Simulation summary

formula	system	theory	remark	nuclear quadrupole coupling constant (NQCC) of gallium-69 [MHz]	site spin magnetisation (Voronoi-cell integration) [electrons]
hexagonal gallium mononitride	phosphorus substituting for nitrogen complexed with an interstitial beryllium atom (P_{N}–Be_{i}), charge +1, spin 1/2, about Cs symmetry, nucleus: Ga with 4 N at 1.93 to 1.94 Å, 4.57 Å from the atom with the most spin	r²SCAN on HSE06 geometries	this charge is never the stable one	-4.41	0.008